{"compound": "substrate-free ZrO2 film with a thickness of 8 cation layers, cut parallel to the (110) plane of the polar Pca21 crystal", "system": "polar axis c, with 1 HCl taken up on each face per 37 Å² cell", "method": "r2SCAN on r2SCAN+rVV10 geometries", "remark": "not checked against measurements; sensitive to the arrangement of H", "magnitude of the vacuum potential step across the slab [eV]": 0.00}
{"compound": "substrate-free Hf0.5Zr0.5O2 film 5 cation layers thick, cut parallel to the (101) plane of the tetragonal P42/nmc crystal", "system": "indexed on a 3.6 × 3.6 × 5.2 Å cell, Hf and Zr in alternate planes, with 1 HCl taken up on each face per 45 Å² cell", "method": "r2SCAN+rVV10", "remark": "not checked against measurements; sensitive to the arrangement of H", "magnitude of the vacuum potential step across the slab [eV]": 0.01, "IP − IP_bare (each from the bulk valence band edge and averaged over both faces) [eV]": 0.50}
{"compound": "substrate-free HfO2 film with a thickness of 8 cation layers, cut parallel to the (110) plane of the polar Pca21 crystal", "system": "polar axis c, with 1 × (O replaced by NH) on each face per 36 Å² cell", "method": "PBEsol on r2SCAN+rVV10 geometries", "remark": "not checked against measurements; sensitive to the arrangement of H", "magnitude of the vacuum potential step across the slab [eV]": 0.01}